Calculated properties

[DFT (PBEsol)] trigonal YLi₂NaP₂ (P3̄m1, No. 164): crystal density = 3.017 g/cm^3, average nearest-neighbor distance ⟨d_NN⟩ = 2.579 Å, a = 4.155 Å, length of lattice vector c = 6.911 Å, average distance from the Y site to its 6 nearest neighbors = 2.896 Å
[r2SCAN meta-GGA] monoclinic Cr₂Ta₂Ti₂C₃ (C2/m, No. 12): crystal density = 9.169 g/cm^3, average nearest-neighbor distance ⟨d_NN⟩ = 2.041 Å, a = 10.27 Å, lattice constant b = 3.024 Å, length of lattice vector c = 7.257 Å, lattice parameter β (conventional cell) = 106.1 deg
[r2SCAN meta-GGA] Ru6Ga5P (Immm): crystal density = 10.29 g/cm^3, average nearest-neighbor distance ⟨d_NN⟩ = 2.523 Å, a = 4.194 Å, lattice constant b = 5.998 Å, length of lattice vector c = 12.65 Å, average distance from the Ga site to its 14 nearest neighbors = 2.761 Å
[r2SCAN meta-GGA] orthorhombic NiP (Cmcm, No. 63): crystal density = 6.057 g/cm^3, average nearest-neighbor distance ⟨d_NN⟩ = 2.317 Å, a = 3.416 Å, lattice constant b = 5.914 Å, length of lattice vector c = 4.867 Å, average distance from the Ni site to its 6 nearest neighbors = 2.317 Å